Simulation summary

Crystal	System	Theory	Remark	Initial-state In 1s binding-energy shift (relative to its element's mean in the defect-free film) [eV]	Initial-state In 1s binding-energy shift (relative to the same atom without the defect) [eV]
InGaZnO4 in the amorphous phase	In atom (bonded to 5 O; 3.41 Å from the defect) at interstitial H (charge -1; as a hydroxyl; nearest metals Ga at 2.5 Å, In at 2.6 Å, Zn at 2.8 Å, Zn at 2.9 Å and In at 3.1 Å)	r²SCAN	not checked against measurements; a learned potential made the glass; it may ionize in a larger cell; metals trap two of the electrons, and in HSE06 such forms are almost never as stable as charge +1; without the cell's charged background, about 0.2 eV higher per unit of positive charge; with the core hole its sign may differ	0.07	0.03